First-principles data

## AlGaPAs (space group #160)
GW (G0W0@PBE) results
theoretical band gap: 1.87 eV

## (100)-oriented ScB2N3 surface (space group #12), 10.6 Å thick film
DFT-LDA results
remark: doubtful: the gap is so narrow that the bands may be crossed or inverted
theoretical band gap: 0.12 eV

## Ga2Al3P3As2 (space group Cm), (010) surface, 3.9 Å film
GGA-PBEsol results
theoretical band gap: 1.89 eV

## (100)-oriented D023-ZrGa3 surface (space group #139), 8.0 Å thick film
WC results
theoretical band gap: 0.00 eV